Computed values

ZrSiC$_{2}$ in P3m1, (11$\bar{2}$0)-oriented surface, film thickness 8.2 Å; HSE06@PBE (remark: doubtful: the cells may differ in a second way, such as a distortion that only some of them made, so their differences needn't come from the stated change); CBM depth below vacuum: 2.79 eV
Y2HfSiO7 in Cm, (010) surface, 4.6 Å film; HSE06@PBE; CBM depth below vacuum: 1.34 eV
ordered ZnS$_{0.6}$Se$_{0.4}$ in R3m, (11$\bar{2}$0)-oriented surface, film thickness 7.6 Å; DFT-LDA; CBM depth below vacuum: 3.80 eV
ordered W$_{0.5}$Mo$_{0.5}$Te$_{2}$ in Cm, 2D sheet, N = 3 layers; revTPSS (remark: doubtful); CBM depth below vacuum: 3.87 eV
LaYV$_{2}$O$_{8}$ in I$\bar{4}$m2, (100)-oriented surface, film thickness 7.3 Å; GGA-PBE; CBM depth below vacuum: 4.03 eV
ordered AlSe$_{0.5}$S$_{0.5}$ in P3m1, 2D sheet, N = 2 layers; DFT-LDA; CBM depth below vacuum: 4.34 eV
BN, (110) film, about 8 Å thick; LAK; CBM depth below vacuum: 3.53 eV
SnGeBi4Se4Te4, sheet; PBE+D3(BJ) (remark: doubtful); CBM depth below vacuum: 4.70 eV